Computed values

Q: What does r2SCAN meta-GGA give for interstitial H (charge +1) in amorphous InGaZnO4 (cooled at 3 K/ps) (remark: not checked against measurements; a learned potential made the glass; without the cell's charged background, about 0.2 eV higher per unit of positive charge; with the core hole its sign may differ; some sites include a lasting rearrangement of the glass)?
A: The initial-state ΔEB(O 1s) (mean for non-hydroxyl O within 4 Å of the defect, referenced to the same atoms in the defect-free cell, averaged over 26 sites) is 0.06 eV, the initial-state O 1s binding energy shift (averaged over non-hydroxyl O within 4 Å of the defect, relative to the same atoms in the defect-free structure, minimum of 26 sites) is -0.07 eV and the highest of 26 per-site averages of the initial-state O 1s XPS binding energy shift for non-hydroxyl oxygen within 4 Å of the defect, with respect to the same atoms in its absence is 0.18 eV.